First-principles data

compound  space group  system  method  remark  result
Zn₅Zr₄Ca(101) surface  P4/mmm, No. 123  9.9 Å thin film  vdW-DF-C09  -  density of states within about 0.2 eV of the Fermi level 0.918 states/eV per atom
PtIr₃(110) surface  P4/mmm, No. 123  3.8 Å thin film  r²SCAN  -  density of states within about 0.2 eV of the Fermi level 1.769 states/eV per atom
TaZrC₂  P4/nmm, No. 129  -  vdW-DF-cx  -  density of states within about 0.2 eV of the Fermi level 0.244 states/eV per atom
SrAu2AgAl2  -  (11-20) film, about 9 Å thick, with Cd for the outermost Ag  r²SCAN  doubtful  density of states within about 0.2 eV of the Fermi level 0.431 states/eV per atom
Ag₂H₂F₅(010) surface  Immm, No. 71  9.6 Å thin film  HSE  -  density of states within about 0.2 eV of the Fermi level 0.277 states/eV per atom
AlCu₂Co  -  (11-20) film, approx. thickness 8 Å, In instead of the outermost Al  HSE  -  density of states within about 0.2 eV of the Fermi level 0.206 states/eV per atom; spin polarisation near the Fermi level -7.95 %; largest spin moment on one atom 2.004 μB
Ga₃AuRh(110) surface  C2/m, No. 12  8.7 Å thin film  r²SCAN  -  density of states within about 0.2 eV of the Fermi level 0.331 states/eV per atom
ScHCl  R-3m, No. 166  sheet, 1 monolayer  r2SCAN+D3(BJ)  -  density of states within about 0.2 eV of the Fermi level 0.198 states/eV per atom
MgInVCl6  P312  (11-20) surface, 12.6 Å film  optB88-vdW  -  density of states within about 0.2 eV of the Fermi level 0.456 states/eV per atom; spin polarisation near the Fermi level 100 %; largest spin moment on one atom 2.064 μB
ordered Cs₀.₅K₀.₅PtO₂  Amm2, No. 38  -  r²SCAN  -  density of states within about 0.2 eV of the Fermi level 0.566 states/eV per atom
Al₅Ni₂RuTi₂(101) surface  P4/mmm, No. 123  11.4 Å thin film  HSE  -  density of states within about 0.2 eV of the Fermi level 0.403 states/eV per atom
Ni₃PdSc₄  R-3m, No. 166  -  HSE  -  density of states within about 0.2 eV of the Fermi level 0.536 states/eV per atom
Al₂Pd₈Sb(100) surface  C2/m, No. 12  6.6 Å thin film  BEEF-vdW  -  density of states within about 0.2 eV of the Fermi level 0.487 states/eV per atom
NbCu2  I4/mmm  (100) surface, 4.1 Å film  HSE  -  density of states within about 0.2 eV of the Fermi level 0.539 states/eV per atom
MgZr2N  R3m  (11-20) surface, 8.2 Å film  GGA-PBEsol  -  density of states within about 0.2 eV of the Fermi level 0.817 states/eV per atom
CoIrCaSi₂(100) surface  I-4m2, No. 119  5.9 Å thin film  r²SCAN  -  density of states within about 0.2 eV of the Fermi level 0.723 states/eV per atom
Ga₃InCu  P2₁/m, No. 11  -  r²SCAN  -  density of states within about 0.2 eV of the Fermi level 0.301 states/eV per atom
WVS4  Cm  sheet, 1 layer  DFT-LDA  -  density of states within about 0.2 eV of the Fermi level 0.499 states/eV per atom
CdZr  P4/nmm, No. 129  -  HSE  -  density of states within about 0.2 eV of the Fermi level 0.626 states/eV per atom; mean Fermi velocity 4.524 10⁵ m/s
Sn₂Au  C2/c, No. 15  -  DFT-LDA  -  density of states within about 0.2 eV of the Fermi level 0.423 states/eV per atom
ZrAuInTe₃  -  (010) film, ≈8-Å-thick layer, indices in the ordered crystal's lattice basis  MS1  -  density of states within about 0.2 eV of the Fermi level 0.110 states/eV per atom
InBi₂SbTe₆  -  (010) film, ≈10-Å-thick layer, indices in the ordered crystal's lattice basis  DFT-LDA  -  density of states within about 0.2 eV of the Fermi level 0.591 states/eV per atom
ScY₄Se₄(110) surface  I4/m, No. 87  18.5 Å thin film  SCAN+rVV10  -  density of states within about 0.2 eV of the Fermi level 0.759 states/eV per atom
NiCo₂Ir(11-20) surface  P-6m2, No. 187  5.2 Å thin film  r²SCAN  -  density of states within about 0.2 eV of the Fermi level 0.921 states/eV per atom; spin polarisation near the Fermi level -67.84 %; largest spin moment on one atom 2.168 μB
IrCoGa2  P4/mmm  (110) surface, 4.2 Å film  HSE  -  density of states within about 0.2 eV of the Fermi level 0.349 states/eV per atom; spin polarisation near the Fermi level -16.84 %; largest spin moment on one atom 1.781 μB
Ti2CAs  R-3m  -  HSE  -  density of states within about 0.2 eV of the Fermi level 0.443 states/eV per atom; mean Fermi velocity 4.740 10⁵ m/s
RhIr₃  Pm-3m, No. 221  -  GGA-PBEsol  -  density of states within about 0.2 eV of the Fermi level 1.021 states/eV per atom
Hf5Zr2N2  C2/m  -  HSE  -  density of states within about 0.2 eV of the Fermi level 0.636 states/eV per atom
Ta4Mo  -  (001) film, about 8 Å thick ({100} on the underlying cubic axes), with Zr for the outermost Ta  GGA-PBEsol  doubtful  density of states within about 0.2 eV of the Fermi level 0.990 states/eV per atom
PdSe₂ (palladium diselenide)  -  (11-20) film, approx. thickness 8 Å, Mo instead of the outermost Pd  HSE  -  density of states within about 0.2 eV of the Fermi level 0.440 states/eV per atom
MoW₂ZrN₂(110) surface  P4mm, No. 99  8.5 Å thin film  rev-vdW-DF2  -  density of states within about 0.2 eV of the Fermi level 0.686 states/eV per atom
PdCo₄(10-11) surface  R-3m, No. 166  8.8 Å thin film  GGA-PBEsol  -  density of states within about 0.2 eV of the Fermi level 1.087 states/eV per atom; spin polarisation near the Fermi level -68.89 %; largest spin moment on one atom 1.973 μB